With HSE06-D3(BJ)//r2SCAN+rVV10, we obtain for the etch step XeF2(g) → 2 F (each on 1 Ge) + Xe (near the surface, with no covalent bond to it) (XeF2 breaking its Xe-F bond) on clean germanium (100) surface with buckled dimers in a p(2×2) arrangement (simulation cell of 1.28 nm²) (remark: its k-points omit Γ, so the gap may be too wide) a theoretical gap of the thin slab with its surface states (before the step) of 0.75 eV, a highest occupied level of the slab (before the step, relative to vacuum) of -5.09 eV, a lowest unoccupied level of the slab (before the step, relative to vacuum) of -4.34 eV and a theoretical gap of the thin slab with its surface states (with the products adsorbed) of 0.78 eV.
Calculations on the etch step (*C)3SiF + HF(g) → (*C)2SiF2 + *CH (HF breaking the Si-C back bond) on 4H-SiC(0001), with one F on each top Si atom (0.98 nm² cell) with r2SCAN+rVV10 (remark: on the hexagonally stacked one of this polytype's two terraces) yield a theoretical gap of the thin slab with its surface states (before the step) of 2.77 eV, a theoretical gap of the thin slab with its surface states (at the transition state) of 2.75 eV and a theoretical gap of the thin slab with its surface states (with the products adsorbed) of 2.72 eV.
With HSE06-D3(BJ)//r2SCAN+rVV10, we obtain for a neutral Ge atom on Si's site in H-covered 4H-SiC(000-1) (0.98 nm² cell) (remark: its k-points omit Γ, so the gap may be too wide) a theoretical gap of the thin slab with its surface states (with Ge in the sixth atomic layer) of 3.73 eV, a highest occupied level of the slab (with Ge in the sixth atomic layer, relative to vacuum) of -4.49 eV and a lowest unoccupied level of the slab (with Ge in the sixth atomic layer, relative to vacuum) of -0.76 eV.
With HSE06-D3(BJ)//r2SCAN+rVV10, we obtain for the etch step CF4(g) → CF3 (on 1 O) + F (on 1 Ga and 1 Zn) (CF4 breaking its C-F bond) on bare a-InGaZnO4 (simulation cell of 1.16 nm²) (remark: one patch of a glass that a learned potential made) a theoretical gap of the thin slab with its surface states (before the step) of 2.99 eV, a highest occupied level of the slab (before the step, relative to vacuum) of -8.03 eV, a lowest unoccupied level of the slab (before the step, relative to vacuum) of -5.04 eV, a theoretical gap of the thin slab with its surface states (at the transition state) of 3.00 eV and a theoretical gap of the thin slab with its surface states (with the products adsorbed) of 3.05 eV.